With B2GP-PLYP-D3(BJ)//ωB97X-D3(BJ), we obtain for the removal of one bromine atom from an isolated GaBr$_2$I molecule to leave GaBrI (remark: not checked against measurements) a 0 K bond dissociation energy of 3.45 eV. Calculations on the removal of one fluorine atom from an isolated WHF molecule to leave WH with ωB97M-V//ωB97X-D3(BJ) (remark: not checked against measurements) yield a 0 K bond dissociation energy of 5.71 eV. With PBE0-D3(BJ)//ωB97X-D3(BJ), we obtain for the gas-phase dissociation SiH2(NEt2)2 → SiH2(NEt2) + NEt2 (remark: not checked against measurements) a 0 K bond dissociation energy of 3.72 eV. With B2GP-PLYP-D3(BJ)//ωB97X-D3(BJ), we obtain for the gas-phase dissociation Zn(OiPr)2 → Zn(OiPr) + OiPr (remark: not checked against measurements) a 0 K bond dissociation energy of 3.70 eV. With B2GP-PLYP-D3(BJ)//ωB97X-D3(BJ), we obtain for the gas-phase dissociation Sb(SH)2 → Sb(SH) + SH (remark: not checked against measurements) a 0 K bond dissociation energy of 2.43 eV. With ωB97M-V//ωB97X-D3(BJ), we obtain for the gas-phase dissociation GaCl(OMe) → GaCl + OCH3 (remark: not checked against measurements) a 0 K bond dissociation energy of 1.34 eV. Calculations on the gas-phase dissociation GaMe2(OiPr) → GaMe2 + OiPr with B2GP-PLYP-D3(BJ)//ωB97X-D3(BJ) (remark: not checked against measurements) yield a 0 K bond dissociation energy of 4.23 eV. With r2SCAN-D4//ωB97X-D3(BJ), we obtain for the gas-phase dissociation iBu → C3H6 + CH3 (parent molecule: isobutyl radical) (remark: not checked against measurements) a 0 K bond dissociation energy of 0.95 eV. With ωB97M-V//ωB97X-D3(BJ), we obtain for the removal of one chlorine atom from an isolated SnCl$_2$(CO) molecule to leave SnCl(CO) (remark: not checked against measurements) a 0 K bond dissociation energy of 3.93 eV. Calculations on the gas-phase dissociation PH2(iPr) → PH(iPr) + H with B2GP-PLYP-D3(BJ)//ωB97X-D3(BJ) (remark: not checked against measurements) yield a 0 K bond dissociation energy of 3.34 eV. Calculations on the removal of one oxygen atom from an isolated Si(O)HBr molecule to leave SiHBr with PBE0-D3(BJ)//ωB97X-D3(BJ) (remark: not checked against measurements) yield a 0 K bond dissociation energy of 5.87 eV. Calculations on the gas-phase dissociation ZrCl(OMe)2 → Zr(OMe)2 + Cl with CCSD(T)//ωB97X-D3(BJ) (remark: not checked against measurements; a ground state's spin is unsure) yield a 0 K bond dissociation energy of 5.42 eV. With ωB97M-V//ωB97X-D3(BJ), we obtain for the gas-phase dissociation SnCpMe3 → SnMe3 + Cp (remark: not checked against measurements) a 0 K bond dissociation energy of 2.44 eV. Calculations on AsH$_2$(NCO) → AsH$_2$ + NCO (gas phase) with PBE0-D3(BJ)//ωB97X-D3(BJ) (remark: not checked against measurements) yield a 0 K bond dissociation energy of 3.17 eV. Calculations on the gas-phase dissociation Si(NEt2)(OMe)2 → Si(OMe)2 + NEt2 with ωB97M-V//ωB97X-D3(BJ) (remark: not checked against measurements) yield a 0 K bond dissociation energy of 1.73 eV. Calculations on the gas-phase dissociation AlMe(vinyl) → AlMe + C2H3 with CCSD(T)//ωB97X-D3(BJ) (remark: not checked against measurements) yield a 0 K bond dissociation energy of 2.20 eV. With ωB97M-V//ωB97X-D3(BJ), we obtain for the removal of one chlorine atom from an isolated In(SiCl$_3$)Cl$_2$ molecule to leave In(SiCl$_3$)Cl (remark: not checked against measurements) a 0 K bond dissociation energy of 3.83 eV. Calculations on the gas-phase dissociation BCl2(NMe3) → BCl(NMe3) + Cl with CCSD(T)//ωB97X-D3(BJ) (remark: not checked against measurements) yield a 0 K bond dissociation energy of 4.27 eV. With PBE0-D3(BJ)//ωB97X-D3(BJ), we obtain for the removal of one iodine atom from an isolated SiI$_2$ molecule to leave SiI (remark: not checked against measurements) a 0 K bond dissociation energy of 2.88 eV. Calculations on the gas-phase dissociation InF3(PMe3) → InF2(PMe3) + F with ωB97M-V//ωB97X-D3(BJ) (remark: not checked against measurements) yield a 0 K bond dissociation energy of 4.84 eV. Calculations on the gas-phase dissociation Hf(SiCl3)Cl3 → HfCl3 + SiCl3 with B2GP-PLYP-D3(BJ)//ωB97X-D3(BJ) (remark: not checked against measurements) yield a 0 K bond dissociation energy of 2.88 eV. Calculations on FeI(CO)$_2$ → FeI(CO) + CO (gas phase) with r2SCAN-D4//ωB97X-D3(BJ) (remark: not checked against measurements) yield a 0 K bond dissociation energy of 1.08 eV. With r2SCAN-D4//ωB97X-D3(BJ), we obtain for the gas-phase dissociation Ni(CO)3(PH3) → Ni(CO)2(PH3) + CO (remark: not checked against measurements) a 0 K bond dissociation energy of 1.51 eV. Calculations on the gas-phase dissociation Pt(allyl)2 → Pt(allyl) + allyl with PBE0-D3(BJ)//ωB97X-D3(BJ) (remark: not checked against measurements) yield a 0 K bond dissociation energy of 4.01 eV. With PBE0-D3(BJ)//ωB97X-D3(BJ), we obtain for MoOCl(OH) → MoOCl + OH (gas phase) (remark: not checked against measurements) a 0 K bond dissociation energy of 4.45 eV. Calculations on the removal of one oxygen atom from an isolated IrO$_2$ molecule to leave IrO with CCSD(T)//ωB97X-D3(BJ) (remark: not checked against measurements; some of this molecule's thresholds have a large triples correction; includes a large, rough spin-orbit shift; a ground state's spin is unsure) yield a 0 K bond dissociation energy of 5.73 eV. Calculations on the removal of one chlorine atom from an isolated TiCl$_2$Br molecule to leave TiClBr with CCSD(T)//ωB97X-D3(BJ) (remark: not checked against measurements) yield a 0 K bond dissociation energy of 4.53 eV. Calculations on the removal of one iodine atom from an isolated MnI$_2$ molecule to leave MnI with CCSD(T)//ωB97X-D3(BJ) (remark: not checked against measurements) yield a 0 K bond dissociation energy of 3.20 eV. With CCSD(T)//ωB97X-D3(BJ), we obtain for the O–I bond in gas-phase IO (remark: not checked against measurements) a 0 K bond dissociation energy of 2.22 eV. With PBE0-D3(BJ)//ωB97X-D3(BJ), we obtain for the gas-phase dissociation AlH(NMe2) → Al(NMe2) + H (remark: not checked against measurements) a 0 K bond dissociation energy of 1.80 eV. With ωB97M-V//ωB97X-D3(BJ), we obtain for the gas-phase dissociation Ir(MeCp)(C2H4)2 → Ir(C2H4)2 + MeCp (remark: not checked against measurements) a 0 K bond dissociation energy of 3.73 eV. With B2GP-PLYP-D3(BJ)//ωB97X-D3(BJ), we obtain for the removal of one hydrogen atom from an isolated CH$_2$FCF$_2$ molecule to leave C$_2$HF$_3$ (parent molecule: 1,1,2-trifluoroethyl radical) (remark: not checked against measurements) a 0 K bond dissociation energy of 1.84 eV.